La-Rh-Zn compound LaRh2Zn3 (P6/mmm)
functional: r²SCAN
density of states N(E) averaged over approximately EF ± 0.4 eV: 0.490 states/eV per atom

rubidium lithium vanadium fluoride (Rb2LiVF6) (Fm-3m), Ni_{V} defect, substituted fraction x = 1/4
functional: MS-PBEl
remark: doubtful: the average over energy may be far from the value at the Fermi level itself, and can even change the other way
density of states N(E) averaged over approximately EF ± 0.4 eV: 0.219 states/eV per atom

Y-Ag-Cu compound Y5AgCu2 (I4/mcm), C_{i}^{0} defect, 32 atoms per supercell
functional: OFR2
density of states N(E) averaged over approximately EF ± 0.4 eV: 1.098 states/eV per atom

hafnium zirconium platinum telluride (HfZr2PtTe8) (P3m1), V_{Zr}^{0} defect (site 2 of 2), 36 atoms per supercell
functional: rVV10
remark: doubtful: the cell's symmetry or starting geometry may have kept it from a lower structure
density of states N(E) averaged over approximately EF ± 0.4 eV: 0.426 states/eV per atom